DFT results

We ran r2SCAN on HSE06 geometries on a Zr vacancy defect (VZr) in m-zirconium oxide (charge -3, spin 1/2, about C1 symmetry, nucleus: Zr with 7 O at 2.06 to 2.28 Å, 4.08 Å from the atom with the most spin) (remark: this charge is never the stable one) and found that its quadrupole coupling eQVzz/h of ⁹¹Zr is -22.4 MHz and its net spin on the atom (in its Voronoi cell) is 0.007 electrons.